[r2SCAN on r2SCAN+rVV10 geometries] t-ZrO₂ (101) slab in vacuum (P42/nmc, 6 cation layers), indexed on a 3.6 × 3.6 × 5.2 Å cell, with 2 H2O taken up on each face, doped with 2 La for Zr and 1 O vacancy per 45 Å² cell, dopants in the second cation layer (remark: not checked against measurements; includes a lasting rearrangement of the host; sensitive to the arrangement of H): doping-induced change in the vacuum level difference (dopant-side surface minus opposite surface) = -0.70 eV
[r2SCAN+rVV10] polar o-phase (Pca21) Hf₀.₅Zr₀.₅O₂ (001) film with 6 layers of metal ions and vacuum on both sides, polar axis c, Hf and Zr in alternate planes, 1×2 cell, with 2 × (OH⁻ added on the positive face and H⁺ added on the negative face), doped with 2 Sm for Hf and 1 O vacancy per 53 Å² cell, dopants in the outermost cation layer at the polarization's negative face (remark: not checked against measurements; includes a lasting rearrangement of the host; sensitive to the arrangement of H): doping-induced change in the vacuum level difference (positive polar surface minus negative polar surface) = -0.73 eV
[r2SCAN+rVV10] polar o-phase (Pca21) Hf₀.₅Zr₀.₅O₂ (111) film with 6 layers of metal ions and vacuum on both sides, polar axis c, Hf and Zr in alternate planes, 1×2 cell, with 2 × (OH⁻ added on the positive face and H⁺ added on the negative face), doped with 2 La for Hf and 1 O vacancy per 91 Å² cell, dopants in the middle layers (remark: not checked against measurements; sensitive to the arrangement of H; its sign can depend on which middle layer the dopants took): doping-induced change in the vacuum level difference (positive polar surface minus negative polar surface) = -0.01 eV